DFT results

- AuAgZn$_{2}$In$_{2}$ [P3m1, #156]: PET-OMat-S (machine-learned potential) lowest zone-center optical phonon frequency (negative if imaginary) 43.78 cm⁻¹
- Ni$_{3}$Pt$_{2}$Ag [Cm, #8]: SevenNet-0 (machine-learned potential) lowest zone-center optical phonon frequency (negative if imaginary) 51.14 cm⁻¹
- C$_{24}$H$_{15}$F$_{6}$O$_{8}$PTe$_{8}$ [P$\bar{1}$, #2]: rVV10 lowest zone-center optical phonon frequency (negative if imaginary) -1013 cm⁻¹
- HfWMn$_{4}$ [P$\bar{3}$m1, #164]: PBEsol lowest zone-center optical phonon frequency (negative if imaginary) 76.58 cm⁻¹
- MgHf$_{2}$C [R3m, #160]: HSE06 lowest zone-center optical phonon frequency (negative if imaginary) 115.0 cm⁻¹
- TiIrCuIn [F$\bar{4}$3m, #216]: optPBE-vdW lowest zone-center optical phonon frequency (negative if imaginary) 94.55 cm⁻¹
- Na$_{2}$LiMnH$_{6}$ [P$\bar{3}$m1, #164]: PET-OMat-S (machine-learned potential) lowest zone-center optical phonon frequency (negative if imaginary) -91.43 cm⁻¹
- EuNi4Sb2 [I4/mcm]: PBEsol lowest zone-center optical phonon frequency (negative if imaginary) 55.43 cm⁻¹
- C$_{4}$Cl$_{4}$S$_{3}$ [P$\bar{1}$, #2]: rVV10 lowest zone-center optical phonon frequency (negative if imaginary) 42.43 cm⁻¹
- ZrCu$_{4}$Ga [F$\bar{4}$3m, #216]: HSE12 lowest zone-center optical phonon frequency (negative if imaginary) 83.73 cm⁻¹
- lanthanum monosilicate [C2/c, #15]: r²SCAN lowest zone-center optical phonon frequency (negative if imaginary) 47.10 cm⁻¹, average ε$_{∞}$ 3.354, directionally averaged long-wavelength refractive index 1.831 [lab value: La2SiO5 (P21/c): refractive index = 1.875 (at 589 nm, greatest principal value)]
- MnPtPdNi$_{5}$ [P4/mmm, #123]: PET-OMat-S (machine-learned potential) lowest zone-center optical phonon frequency (negative if imaginary) 112.0 cm⁻¹